Simulation summary

DFT (PBEsol) gives an O substitutional on N (ON) in body-centered tetragonal Li3BN2 (1 out of 8) (remark: doubtful) a net spin magnetic moment per cell of 0.970 Bohr magnetons.

DFT (r2SCAN) gives a neutral C vacancy in 2H-SiC (space group P63mc) (36-atom cell) (remark: doubtful) a net spin magnetic moment per cell of 2 Bohr magnetons.

DFT (PBE) predicts that a N substitutional on O (NO) (next to 3 Mg and 1 Zn) in trigonal MgZnO2 (space group P3m1, no. 156) (1 out of 18) has a net spin magnetic moment per cell of 0.999 Bohr magnetons and a maximum site-projected spin moment of 0.406 Bohr magnetons.

r²SCAN+rVV10 gives a neutral vacant Al site (VAl) (site 1 of 2) in rhombohedral GaAl3O6 (space group R-3, no. 148) (40-atom supercell) a net spin magnetic moment per cell of 3 Bohr magnetons and a maximum site-projected spin moment of 0.296 Bohr magnetons.

DFT (PBEsol) gives an As substitutional on Se (AsSe) in tetragonal CdCr2Se4 (space group I41/amd, no. 141) (1 out of 16) a net spin magnetic moment per cell of 22.99 Bohr magnetons and a maximum site-projected spin moment of 2.935 Bohr magnetons.

DFT (PBE) gives a Si substitutional on Bi (SiBi) in a sheet of BiTeI (in-plane strain εxx = εyy = +0.75%, 8.33% Si) a net spin magnetic moment per cell of 1 Bohr magnetons and a maximum site-projected spin moment of 0.184 Bohr magnetons.

DFT (PBE) gives a neutral H interstitial in rutile MgF2 (space group P42/mnm) (24-atom cell) a net spin magnetic moment per cell of 1 Bohr magnetons.

PBE+D3(BJ) predicts that S substituting for Cl in LiCl (space group R-3m) (under +1% of biaxial strain in the (111) plane, 3.7% S) has a net spin magnetic moment per cell of 1 Bohr magnetons and a maximum site-projected spin moment of 0.463 Bohr magnetons.

DFT (PBE) gives a neutral Ga vacancy in InGaAl2O6 (space group R3) (40-atom cell) a net spin magnetic moment per cell of 2.998 Bohr magnetons and a maximum site-projected spin moment of 0.368 Bohr magnetons.

DFT (PBEsol) predicts that a neutral Li vacancy in LiBO2 (space group P21/c) (32-atom cell) has a net spin magnetic moment per cell of 1 Bohr magnetons and a maximum site-projected spin moment of 0.249 Bohr magnetons.

DFT (PBE) gives a neutral vacant O site (VO) in cubic SrHfMoO6 (space group F-43m, no. 216) (36-atom supercell) (remark: doubtful: the moment doesn't fit the electron count, so bands are partly filled on this k-mesh) a net spin magnetic moment per cell of 1.11 Bohr magnetons and a maximum site-projected spin moment of 0.564 Bohr magnetons.

DFT (PBEsol) predicts that a neutral Sc vacancy (site 2 of 3) in Sc3InGa2N6 (space group Cm) (24-atom cell) (remark: doubtful: the moment doesn't fit the electron count, so bands are partly filled on this k-mesh) has a net spin magnetic moment per cell of 0.782 Bohr magnetons and a maximum site-projected spin moment of 0.092 Bohr magnetons.

DFT (r2SCAN) gives a neutral vacant In site (VIn) in wolframite InNbO4 (24-atom supercell) a net spin magnetic moment per cell of 3 Bohr magnetons.

rev-vdW-DF2 predicts that a Sb substitutional on S (SbS) in rhombohedral CdBe3SSe3 (space group R3m, no. 160) (1 out of 4) (remark: doubtful) has a net spin magnetic moment per cell of 0.940 Bohr magnetons.

rSCAN gives a Pt substitutional on Li (PtLi) (2-fold site) in hexagonal Li3N (space group P6/mmm, no. 191) (biaxial ε∥ = +1% on (0001), doping level 1/24) a net spin magnetic moment per cell of 1 Bohr magnetons and a maximum site-projected spin moment of 0.426 Bohr magnetons.

DFT (PBEsol) gives Ga substituting for Ti in TiSi2O6 (space group C2) (1 in 4) a net spin magnetic moment per cell of 1 Bohr magnetons and a maximum site-projected spin moment of 0.114 Bohr magnetons.

DFT (PBE) gives an As substitutional on Se (AsSe) in trigonal Cd2SSe (space group P3m1, no. 156) (11.1% As doping, -2.4% biaxial strain in the (0001) plane) (remark: doubtful: the moment doesn't fit the electron count, so bands are partly filled on this k-mesh) a net spin magnetic moment per cell of 0.543 Bohr magnetons and a maximum site-projected spin moment of 0.116 Bohr magnetons.

DFT (r2SCAN) gives a neutral vacant Ge site (VGe) (next to 6 S) in rhombohedral Ge4S7Se (space group R3m, no. 160) (24-atom supercell) (remark: doubtful: the moment doesn't fit the electron count, so bands are partly filled on this k-mesh) a net spin magnetic moment per cell of 3.664 Bohr magnetons and a maximum site-projected spin moment of 0.301 Bohr magnetons.

DFT (LDA) predicts that a neutral Zn-on-Al antisite (ZnAl) in ZnAl2O4 spinel (space group Fd-3m, no. 227) (28-atom supercell) (remark: doubtful: the moment doesn't fit the electron count, so bands are partly filled on this k-mesh) has a net spin magnetic moment per cell of 0.813 Bohr magnetons and a maximum site-projected spin moment of 0.109 Bohr magnetons.

DFT (PBE) predicts that a neutral vacant N site (VN) (next to 3 Mo and 3 Nb) in hexagonal TiNb2MoN4 (space group P-6m2, no. 187) (32-atom supercell) (remark: doubtful) has a net spin magnetic moment per cell of 0.880 Bohr magnetons.

DFT (PBE) gives a Zn substitutional on Li (ZnLi) (3-fold site) in rhombohedral Li2HfWO6 (space group R3, no. 146) (1 out of 8) (remark: doubtful) a net spin magnetic moment per cell of 0.247 Bohr magnetons and a maximum site-projected spin moment of 0.097 Bohr magnetons.

DFT (PBEsol) predicts that a Ga substitutional on Ge (GaGe) (4-fold site) in cubic Ge5SiN8 (space group F-43m, no. 216) (1 out of 10) has a net spin magnetic moment per cell of 0.929 Bohr magnetons and a maximum site-projected spin moment of 0.086 Bohr magnetons.

DFT (r2SCAN) predicts that a N substitutional on O (NO) (site 1 of 3) in monoclinic GeSi3O8 (space group C2/m, no. 12) (doped with 12.5% nitrogen) has a net spin magnetic moment per cell of 1 Bohr magnetons and a maximum site-projected spin moment of 0.602 Bohr magnetons.

DFT (r2SCAN) predicts that a neutral vacant Ge site (VGe) (site 1 of 3) in monoclinic Ge3Si3N8 (space group Pm, no. 6) (28-atom supercell) has a net spin magnetic moment per cell of 4 Bohr magnetons and a maximum site-projected spin moment of 0.658 Bohr magnetons.

PBE+U gives a Hf substitutional on Nb (Hf_Nb) in triclinic NbVO5 (space group P1, no. 1) (1 out of 4) a net spin magnetic moment per cell of 0.998 Bohr magnetons and a maximum site-projected spin moment of 0.250 Bohr magnetons.

DFT (LDA) gives Sn substituting for In (site 1 of 3) in In3AlS6 (space group R3) (1 in 9) (remark: doubtful) a net spin magnetic moment per cell of 0.074 Bohr magnetons and a maximum site-projected spin moment of 0.018 Bohr magnetons.

DFT (PBEsol) predicts that a P substitutional on O (PO) (next to 2 Cd and 4 Mg) in monoclinic Mg2CdO3 (space group C2/m, no. 12) (doped with 8.33% phosphorus) (remark: doubtful) has a net spin magnetic moment per cell of 0.499 Bohr magnetons and a maximum site-projected spin moment of 0.121 Bohr magnetons.

DFT (r2SCAN) predicts that a neutral vacant Al site (VAl) (next to 2 As and 2 P) in monoclinic GaAl2PAs2 (space group Cm, no. 8) (36-atom supercell) (remark: doubtful: the moment doesn't fit the electron count, so bands are partly filled on this k-mesh) has a net spin magnetic moment per cell of 1.556 Bohr magnetons and a maximum site-projected spin moment of 0.247 Bohr magnetons.

PW91 gives a Ti substitutional on In (TiIn) in trigonal InAl3N4 (space group P3m1, no. 156) (1 out of 4) (remark: doubtful: the moment doesn't fit the electron count, so bands are partly filled on this k-mesh) a net spin magnetic moment per cell of 0.575 Bohr magnetons and a maximum site-projected spin moment of 0.193 Bohr magnetons.

DFT (PBE) gives a Pb substitutional on Cu (PbCu) in delafossite YCuO2 (space group R-3m, no. 166) (1 out of 7) a net spin magnetic moment per cell of 0.999 Bohr magnetons and a maximum site-projected spin moment of 0.335 Bohr magnetons.

HSEsol gives a S substitutional on As (SAs) in wurtzite AlAs (space group P63mc, no. 186) (1 out of 18) (remark: doubtful) a net spin magnetic moment per cell of 1 Bohr magnetons.

DFT (PBE) predicts that a neutral Li-on-I antisite (LiI) in hexagonal LiIO3 (30-atom supercell) has a net spin magnetic moment per cell of 2 Bohr magnetons and a maximum site-projected spin moment of 0.187 Bohr magnetons.